Calculated properties

compound, space group, case, method, density of states within about 0.4 eV of the Fermi level [states/eV per atom]
IrAgCu6, P4/mmm, "neutral Ag vacancy, 32-atom cell", PBEsol, 0.661